{"compound": "GeSnC", "space_group": "Imma", "method": "r²SCAN", "energy relative to the ordered I41md structure [meV per atom]": -195.8}
{"compound": "ZrSnO4", "space_group": "Pmmm", "method": "HSE", "energy relative to the ordered I41md structure [meV per atom]": -26.56}